Crystal	Space group	System	Functional	Remark	Result
InGaAl3Sb5	Cm	(010) surface, 8.8 Å film	HSE03	-	electron affinity 3.9 eV
Zr₆SiGe₅	C2, no. 5	-	r²SCAN	-	density 7.001 g/cm³; mean distance to the nearest neighbour 2.658 Å; lattice constant a 8.581 Å; lattice constant b 10.11 Å; lattice constant c 5.420 Å; β of the conventional cell 108.8 °
NaBa₃Ta₂O₉	P3̄m1, no. 164	neutral barium monovacancy (site 1 of 2), 30-atom cell	GGA-PBEsol	doubtful: a reported test of magnetic order or of stability may not show what is said of it	density of states within about 0.4 eV of the Fermi level 0.596 states/eV per atom
SnGeS₂Se₂	P222, no. 16	-	rVV10	-	electron effective mass 0.52 electron masses
Al3As2Sb	Pm	neutral As vacancy (site 4 of 4), 48-atom cell, from the pure elements	r²SCAN	-	formation energy 4.4 eV
Nb₅SnGe₂	Fmmm, no. 69	neutral germanium monovacancy (site 1 of 2), 32-atom cell, from the pure elements	r2SCAN+D3(BJ)-ATM	-	formation energy 3.0 eV
K₂Pd₃Te₄	Fmmm, no. 69	arsenic substitutional on tellurium, 1 in 16	HSE	-	calculated widest gap near the Fermi level 0.654 eV; calculated gap between filled and empty levels 0.000 eV
Pd₆AgZn₂	Fmmm, no. 69	(0 0 1) facet, 12.0 Å film	SOGGA	-	density of states within about 0.2 eV of the Fermi level 0.664 states/eV per atom